| formula | symmetry | system | theory | remark | result | lab value |
|---|---|---|---|---|---|---|
| Hf2ReS3Se3 | #8 | +0.5% (001) biaxial strain | rVV10 | - | computed E_g 0.00 eV | - |
| CaIn2Sb | P4/mmm | - | SevenNet-l3i5 (machine-learned potential) | - | mean atomic volume 28.0 Å3/atom | - |
| Sr2Ge3Se8 | C2/m | at 1 GPa | PET-OMAD-S (machine-learned potential) | - | mean atomic volume 25.6 Å3/atom | - |
| MoCo4Al5 | #123 | +2.4% (001) biaxial strain | optPBE-vdW | - | mean atomic volume 12.7 Å3/atom | - |
| Sc6In2BN | #123 | - | DFT (PBEsol) | without LO-TO splitting | highest Γ-point phonon frequency 529 cm⁻¹ | - |
| C6H8N3S5Re | P-1 | - | rVV10 | - | bulk elastic modulus 15 GPa | - |
| C2H2BClF3N | #2 | - | DFT-LDA | doubtful | hole effective mass m_h* harmonically averaged over directions 5.072 m_0 | - |
| Nb4Al3Mo2 | #164 | - | HSE06 hybrid DFT | without LO-TO splitting | highest Γ-point phonon frequency 324 cm⁻¹ | - |
| SmRhP | #109 | - | r2SCAN meta-GGA | - | density of states within about 0.2 eV of the Fermi energy 1.273 states/eV per atom; spin polarisation near the Fermi level 57.14 %; maximum site-projected spin moment 5.184 μB | - |
| AgInSiSe4 | #82 | - | HSE06 hybrid DFT | - | computed minimum direct band gap 2.373 eV; hole effective mass m_h* harmonically averaged over directions 0.968 m_0 | - |
| beta-cristobalite silicon dioxide | #122 | - | HSE06 hybrid DFT | - | conduction-band effective mass 0.56 m_0 | SiO2 (amorphous): electron mass 0.5 m_e (film, tunnelling effective mass, thermally grown thin oxide, Fowler-Nordheim tunnelling) |
| WPt6Ti5 | #65 | - | PET-OMat-S (machine-learned potential) | without LO-TO splitting | highest Γ-point phonon frequency 271 cm⁻¹ | - |